Computed values

Compound & Space group & Theory & Result \\
\hline
yttrium copper telluride (Y2Cu2Te) & P-6m2 & DFT-r2SCAN & plasma frequency 3.3 eV; Fermi velocity vF (rms) 0.39 ×10⁶ m/s; sum of the spin-up and spin-down DOS at the Fermi energy 0.62 per eV per atom; EPC constant λ 0.42; transport EPC parameter 0.45; phonon energy at 50% of the integrated transport EPC strength λtr 11 meV \\
CaNiAl9 intermetallic & P63/mmc & DFT-r2SCAN & Drude plasma frequency in the a direction 4.6 eV; ħω_p,c 5.1 eV \\
scandium zirconium nitride (ScZr3N4) & Pm-3m & DFT-r2SCAN & plasma frequency 7.7 eV; Fermi velocity vF (rms) 0.98 ×10⁶ m/s; electron–phonon coupling-weighted log-average phonon energy ħω_log 35 meV; coupling-weighted RMS phonon energy 43 meV; λ⟨ω²⟩ 1100 meV²; λ-weighted median phonon energy 32 meV \\
ErZn12 & I4/mmm & DFT-r2SCAN & Drude plasma frequency in the a direction 5.2 eV; ħω_p,c 7.2 eV \\
Ni2Pd intermetallic & Immm & DFT-PBEsol & plasma frequency of the majority-spin carriers 4.9 eV; majority-spin electronic density of states N_↑(EF) 0.15 per eV per atom; λep for majority-spin carriers 0.061; electron–phonon transport coupling constant λtr for majority-spin carriers 0.058; ωp for minority-spin electrons 4.6 eV; minority-spin DOS at EF 1.58 per eV per atom \\
Zr2SbP & P63/mmc & PBEsol+SOC & plasma frequency 2.3 eV; Fermi velocity vF (rms) 0.41 ×10⁶ m/s; electron–phonon coupling-weighted log-average phonon energy ħω_log 19 meV; coupling-weighted RMS phonon energy 25 meV; λ⟨ω²⟩ 82 meV²; λ-weighted median phonon energy 21 meV \\
La2Ru3RhGe4 & P-4m2 & DFT-r2SCAN & Drude plasma frequency in the a direction 3.0 eV; ħω_p,c 4.7 eV \\
HfGa2 intermetallic & I41/amd & DFT-r2SCAN & plasma frequency 4.2 eV; Fermi velocity vF (rms) 0.63 ×10⁶ m/s; sum of the spin-up and spin-down DOS at the Fermi energy 0.30 per eV per atom; EPC constant λ 0.35; transport EPC parameter 0.36; phonon energy at 50% of the integrated transport EPC strength λtr 14 meV \\
Ta2CrB2 & P4/mbm & PBEsol+SOC & Drude plasma frequency in the a direction 2.2 eV; ħω_p,c 2.8 eV \\
strontium nickel germanide (SrNiGe) & Pnma & DFT-r2SCAN & Drude plasma frequency in the a direction 1.6 eV; ħω_p,b 3.0 eV; ħω_p,c 2.6 eV \\
B2 CdLu & - & DFT-r2SCAN & plasma frequency 5.1 eV; Fermi velocity vF (rms) 0.64 ×10⁶ m/s; electron–phonon coupling-weighted log-average phonon energy ħω_log 10 meV; coupling-weighted RMS phonon energy 12 meV; λ⟨ω²⟩ 38 meV²; λ-weighted median phonon energy 12 meV \\
Ni3Sn4 intermetallic & C2/m & DFT-r2SCAN & plasma frequency 4.9 eV; Fermi velocity vF (rms) 0.66 ×10⁶ m/s; electron–phonon coupling-weighted log-average phonon energy ħω_log 14 meV; coupling-weighted RMS phonon energy 16 meV; λ⟨ω²⟩ 71 meV²; λ-weighted median phonon energy 15 meV \\